Task: estimate the HISS result for O vacancy near the amorphous HfO₂/amorphous SiO₂ interface (model 2) (0.3 Å into the amorphous HfO2 from interface 1, total charge 0, reaction: the O vacancy + H2 → 2 H on its cations) (remark: one path at one site in one model; the H2 is bound to the site; may include a change elsewhere in the stack; the start is hardly a minimum; not checked against measurements).
Answer: E_IS − E(site⁰) − E(H₂, gas) 0.93 eV

Q: What does HISS give for a near-interface Zn-O bond in amorphous Al₂O₃/ZnO(112̄0) (0.1 Å into the ZnO from interface 1, total charge 0, reaction: Zn-O + H2 → Zn-H + H-O) (remark: one path at one site in one model; the reactants have a lower arrangement; not checked against measurements)?
A: The E_IS − E(site⁰) − E(H₂, gas) is 2.37 eV.

Q: What does RPBE give for an O vacancy near the interface of amorphous Al2O3 on SnO(001) (2.7 Å into the amorphous Al2O3 from interface 1, total charge 0, reaction: the O vacancy + H2 → 2 H on its cations) (remark: one path at one site in one model; not checked against measurements)?
A: The E_IS − E(site⁰) − E(H₂, gas) is 0.25 eV and the energy of the transition state with respect to the neutral site plus free H₂ is 0.80 eV.

Q: What does r²SCAN+rVV10 give for a regular Hf-O bond near the interface of HfO2 on GaN(0001) (1.4 Å into the amorphous HfO2 from interface 1, the Ga face, (0001), of GaN against HfO2, total charge 0, reaction: among the atoms of Hf-O + H2, a step that breaks H-H and forms O-H, Hf-H and Hf-H) (remark: one path at one site in one model; not checked against measurements)?
A: The E_IS − E(site⁰) − E(H₂, gas) is 1.04 eV and the FS energy referenced to the separated reactants, neutral site and gas-phase H₂ is 1.01 eV.

Task: estimate the DFT-HSE06 result for a normal Ge–Ge bond in the vicinity of the Ge(001)-GeO₂ interface (model no. 2) (0.0 Å into the Ge from interface 1, total charge 0, reaction: Ge-Ge + H2 → Ge-H + H-Ge) (remark: one path at one site in one model; not checked against measurements).
Answer: E_IS − E(site⁰) − E(H₂, gas) 0.37 eV, energy of the transition state with respect to the neutral site plus free H₂ 2.56 eV and FS energy referenced to the separated reactants, neutral site and gas-phase H₂ 0.87 eV